{"formula": "(111)-oriented Li5Mg2Ag5 surface", "sg": "C2/m, monoclinic", "xc": "r2SCAN", "work function φ [eV]": 3.24}
{"formula": "(10-10)-oriented Y6FeBi2 surface", "sg": "P-62m, hexagonal", "xc": "r2SCAN", "work function φ [eV]": 3.10}
{"formula": "(01-18)-oriented Sc2MgZn3 surface", "sg": "P-3m1, trigonal", "xc": "r2SCAN", "work function φ [eV]": 3.62}
{"formula": "Hf2N (dihafnium nitride)", "sg": "Pnnm, orthorhombic", "case": "(101) slab", "xc": "r2SCAN", "work function φ [eV]": 3.17}
{"formula": "(111)-oriented orthorhombic palladium monosilicide surface", "xc": "r2SCAN", "work function φ [eV]": 4.79}
{"formula": "(0001)-oriented Ti2Al4C5 surface", "sg": "R-3m, rhombohedral", "xc": "r2SCAN", "work function φ [eV]": 3.88}
{"formula": "(211)-oriented Hf2TaGe2 surface", "sg": "P4/mbm, tetragonal", "xc": "r2SCAN", "work function φ [eV]": 4.10}
{"formula": "Mn4RuAl5", "sg": "P4/m", "case": "(110) surface", "xc": "r2SCAN", "work function φ [eV]": 4.10}
{"formula": "Ni7PtSi8", "sg": "P-1", "case": "(-111) surface, no spin", "xc": "r2SCAN", "work function φ [eV]": 4.68}
{"formula": "Nb3Au", "sg": "Pm-3n", "case": "(321) surface", "xc": "r2SCAN", "work function φ [eV]": 3.92}
{"formula": "(331)-oriented Fe5Ir surface", "sg": "Cmmm, orthorhombic", "xc": "r2SCAN", "work function φ [eV]": 4.22}
{"formula": "ScMo2O6", "sg": "P42/mnm", "case": "(101) surface", "xc": "r2SCAN", "work function φ [eV]": 5.26}
{"formula": "(100)-oriented SrPtSn surface", "sg": "Pnma, orthorhombic", "xc": "r2SCAN", "work function φ [eV]": 2.39}
{"formula": "(210)-oriented orthorhombic platinum monogermanide surface", "xc": "r2SCAN+rVV10", "work function φ [eV]": 5.06}
{"formula": "(21-31)-oriented Ce6HoO12 surface", "sg": "R-3, rhombohedral", "xc": "r2SCAN", "work function φ [eV]": 3.35}
{"formula": "Sc4ZnAl3", "sg": "R-3m", "case": "(10-17) surface", "xc": "r2SCAN", "work function φ [eV]": 3.45}
{"formula": "(100)-oriented Ca2Pd2Bi surface", "sg": "Fdd2, orthorhombic", "xc": "r2SCAN", "work function φ [eV]": 3.27}
{"formula": "ZrRhCu2", "sg": "Pmmn", "case": "(012) surface", "xc": "r2SCAN+rVV10", "work function φ [eV]": 4.48}
{"formula": "(11-24)-oriented SrZnGa surface", "sg": "P63/mmc, hexagonal", "xc": "r2SCAN", "work function φ [eV]": 2.83}
{"formula": "(0001)-oriented InGaO2 surface", "sg": "R-3m, rhombohedral", "xc": "r2SCAN", "work function φ [eV]": 4.01}
{"formula": "(010)-oriented CaNiIn4 surface", "sg": "Cmcm, orthorhombic", "case": "spin-restricted", "xc": "r2SCAN+rVV10", "work function φ [eV]": 4.14}
{"formula": "(101)-oriented LiSm2GaO surface", "sg": "P4/mmm, tetragonal", "xc": "r2SCAN+rVV10", "work function φ [eV]": 3.05}
{"formula": "(100)-oriented Na3Cd2In9 surface", "sg": "Immm, orthorhombic", "xc": "r2SCAN+rVV10", "work function φ [eV]": 3.87}
{"formula": "Ta3GeC2", "sg": "P63/mmc", "case": "(10-12) surface", "xc": "r2SCAN", "work function φ [eV]": 3.95}